Task: estimate the LDA result for SnGe3SSe3 in Pm, No. 6.
Answer: frequency of the lowest Γ-point optical mode (negative values denote imaginary frequencies) 41.32 cm⁻¹

Q: What does PBE give for zinc blende cadmium(II) sulfide (under biaxial strain of -1.5% in the (001) plane)?
A: The frequency of the lowest Γ-point optical mode (negative values denote imaginary frequencies) is 219.2 cm⁻¹.

Task: estimate the MACE-MPA-0 (machine-learned potential) result for CdHgSeTe in R3m, No. 160 (with the lattice vectors of HgZnSeTe).
Answer: frequency of the lowest Γ-point optical mode (negative values denote imaginary frequencies) 17.12 cm⁻¹

Task: estimate the PBEsol result for ordered Hg0.5Zn0.5Te in R3m, No. 160 (under biaxial strain of +3% in the (0001) plane).
Answer: frequency of the lowest Γ-point optical mode (negative values denote imaginary frequencies) 27.80 cm⁻¹

Q: What does PET-OMat-S (machine-learned potential) give for GaIn7Al4N12 in P3m1, No. 156?
A: The frequency of the lowest Γ-point optical mode (negative values denote imaginary frequencies) is 76.22 cm⁻¹.

Q: What does PBEsol give for TlAu2Y in Fm-3m, No. 225 (under 1 GPa)?
A: The frequency of the lowest Γ-point optical mode (negative values denote imaginary frequencies) is 72.03 cm⁻¹.

Q: What does rigid-ion Morse (force field) give for GeSiO4 in Cmmm (+1% uniaxial strain along [001])?
A: The frequency of the lowest Γ-point optical mode (negative values denote imaginary frequencies) is 157.3 cm⁻¹.

Q: What does PET-OMat-S (machine-learned potential) give for ordered Ta0.5Nb0.5I4 in P422, No. 89 (remark: doubtful: it relaxed to a cell whose proportions differ from the given one's by over 8%)?
A: The frequency of the lowest Γ-point optical mode (negative values denote imaginary frequencies) is -88.33 cm⁻¹.

Task: estimate the PET-OMat-S (machine-learned potential) result for L12 Ni3Ge.
Answer: frequency of the lowest Γ-point optical mode (negative values denote imaginary frequencies) 165.2 cm⁻¹

Task: estimate the PET-OMat-S+D3(BJ) (machine-learned potential) result for zirconium silicon telluride (ZrSiTe) in P4/nmm, No. 129.
Answer: frequency of the lowest Γ-point optical mode (negative values denote imaginary frequencies) 102.9 cm⁻¹

Q: What does PET-OMAD-S (machine-learned potential) give for TaGaC2 in P63mc, No. 186 (with the lattice vectors of GaVC2)?
A: The frequency of the lowest Γ-point optical mode (negative values denote imaginary frequencies) is 51.06 cm⁻¹.

Q: What does GFN1-xTB (tight binding) give for ordered Sn0.25Si0.75 in R3m, No. 160?
A: The frequency of the lowest Γ-point optical mode (negative values denote imaginary frequencies) is 57.04 cm⁻¹.

Q: What does PET-OMat-S (machine-learned potential) give for SnNi2Sc2Se in R3m, No. 160?
A: The frequency of the lowest Γ-point optical mode (negative values denote imaginary frequencies) is 97.33 cm⁻¹.

Q: What does PBEsol give for InAlSb2 in I-42d?
A: The frequency of the lowest Γ-point optical mode (negative values denote imaginary frequencies) is 45.43 cm⁻¹.

Task: estimate the non-SCC DFTB (tight binding) result for beta-silicon carbide (under biaxial strain of -3% in the (001) plane).
Answer: frequency of the lowest Γ-point optical mode (negative values denote imaginary frequencies) 888.7 cm⁻¹

Task: estimate the PBEsol result for Al2CuPt in P2/m, No. 10.
Answer: frequency of the lowest Γ-point optical mode (negative values denote imaginary frequencies) 106.2 cm⁻¹